First-principles data

formula & space group & case & functional & result \\
\hline
monoclinic Cd$_{6}$TeS$_{4}$Se & Cm, monoclinic & - & DFT (PBEsol) & formation energy -0.55 eV per atom \\
monoclinic Au$_{2}$Ag$_{7}$Ga$_{2}$ & C2/m, monoclinic & (0 1 0) surface plane, 8.0 Å thin film & vdW-DF-C09 & work function 4.29 eV \\